Calculated properties

r2SCAN+rVV10 predicts that (Mg, W) co-doped layered hexagonal AlN with 12.5% Mg and 4.17% W on the cation sites, layers held flat (fully relaxed Al<sub>40</sub>Mg<sub>6</sub>W<sub>2</sub>N<sub>48</sub> supercell, one special quasi-random structure) has a mean Bader charge on Al atoms of 2.52 e, a mean Bader charge on Mg atoms of 1.71 e, a mean Bader charge on W atoms of 2.55 e and a mean Bader charge on N atoms of -2.42 e.